DFT results

MgZn4S4Te [R3m], (11-20) surface, 3.9 Å film by OFR2 -> electron affinity χ 2.9 eV
barium sulfate (BaSO4) [Pnma], (001) face, 7.1 Å thick film by DFT (r2SCAN) -> electron affinity χ 0.9 eV